First-principles data

α-Ga2O3 (R-3c) with H/(H+O) = 2.08% (1.3×10²¹ cm⁻³) (neutral dopants in a periodic supercell, undoped r2SCAN lattice parameters, without SOC) was studied in r2SCAN (remark: the same calculation in HSE06 missed its lab check), where its rigid-band electron optical effective mass of the undoped host at equal carrier density equals 0.438 m0 and its unscreened Drude plasma frequency of the pure host with equivalent rigid-band electron doping equals 2.02 eV.
Interstitial C in zinc-blende BP (charge state 0, defect concentration 1×10²⁰ cm⁻³, T = 300 K, within the RTA) was studied in HSE06 (partly with r²SCAN force constants) + T-matrix and Boltzmann transport (remark: the same calculation in r2SCAN missed its lab check; from a small supercell, whose images affect the defect strongly), where its vibrational frequency below which modes carry 50% of the phonon heat flux equals 5.8 THz and its phonon mean free path ℓ at which the normalised accumulated κ is 50% equals 97 nm.
Within r²SCAN+rVV10, one triplet O2 molecule in Sc2O3 glass (site of lowest insertion energy in one supercell, nearest atom of the unperturbed glass 2.32 Å from its center, tightest contact O–Sc 2.38 Å, thermal motion neglected) (remark: a learned potential made the glass; the search can miss sites where the gas takes an electron or reacts; the gas is partly an ion, which semilocal DFT favours; some of the gas's spin passes to the glass) is found to have a guest harm. vib. freq. (highest, glass fixed) of 1310 cm^-1, a rigid-host harmonic frequency ω of guest mode 2 (in descending order of frequency) of 320 cm^-1, a 3rd highest harmonic normal-mode frequency of the gas species with the glass network fixed of 270 cm^-1, a 4th highest harmonic normal-mode frequency of the gas species with the glass network fixed of 230 cm^-1, a 5th highest harmonic normal-mode frequency of the gas species with the glass network fixed of 200 cm^-1 and a 6th highest harmonic normal-mode frequency of the gas species with the glass network fixed of 120 cm^-1.
Within ωB97M-V//r²SCAN+rVV10, the reaction Hf(PEt3)* + PEt3(g) → Hf(PEt3)2* at a top Hf atom (originally bonded to 6 F; already out on the surface, 6.3 Å from its lattice site) on m-HfO2(-111) fluorinated to 18.3 F per nm² (with surface reconstruction, 1.31 nm² surface cell) (remark: not checked against measurements; crowded by its periodic images; the surface has many rebuilt forms, and lower ones may exist; the surface is metastable, as it has a lower form) is found to have a reaction energy of the ligand's uptake of -1.59 eV.
Interstitial P in β-Si3N4 (P63/m) (charge +2, 1 unpaired electron) was studied in HSE06, where its dNN(P–N) equals 1.89 Å, its k_stretch(P–N) for the nearest N equals 4.6 eV/Å², its distance between P and its 2nd closest neighboring N atom equals 1.89 Å, its radial P–N force constant kr (2nd closest neighbouring N atom) equals 5.0 eV/Å², its dNN(P–Si) equals 2.48 Å and its k_stretch(P–Si) for the nearest Si equals 7.2 eV/Å².
germanium-doped tetragonal-phase Hf0.75Zr0.25O2 (P42/nmc), doping level 6.25% of cation sites (fully relaxed Hf23Zr7Ge2O64 supercell, one special quasi-random structure) was studied in r²SCAN+rVV10 (remark: the tetragonal cell is distorted, and is tetragonal only on average; the cell is held, and may deform if free), where its effective polar-mode frequency equals 198 cm^-1.
Within r²SCAN+rVV10, antipolar orthorhombic (Pbca) Hf0.5Zr0.5O2 with Sr on 3.12% of the cation sites and compensating vacancies on 1.56% of the O sites (clamped to the polar phase's (111) plane at +2% biaxial strain, in its own lowest orientation, one quasi-random Zr16Hf15SrO63 cell) is found to have an effective coordination number around O of 3.3 and an average first-shell bond length of O of 2.150 Å.
Ge(111), with one H on each top Ge atom, after adsorbing 9.6 H per nm² (1.25 nm² cell) was studied in r²SCAN+rVV10 (remark: a rebuilt layer, which a real surface needn't reach), where its Q_Bader (mean) of added H bound to 1 Ge equals -0.31 e and its d(H-Ge), mean for added H bonded to 1 Ge equals 1.530 Å.